First-principles data

## Y2Ni4In3 in P-3m1
HSEsol results
electronic density of states near the Fermi level (within about 0.2 eV): 0.376 states/eV per atom

## Sr2ZrTaO6 in Fm-3m, -0.5% uniaxial strain along [110]
HSE06 results
electronic density of states near the Fermi level (within about 0.2 eV): 0.176 states/eV per atom